Computed values

HfNiSi2 (hafnium nickel silicide) (space group Pmn21) by GGA-PBE -> electronic density of states near the Fermi level (within about 0.2 eV) 0.281 states/eV per atom
ordered GaSe0.875S0.125 (space group Cm) by PBE+D3(BJ) -> a-axis length 32.29 Å, b-axis length 3.750 Å, lattice parameter c 6.494 Å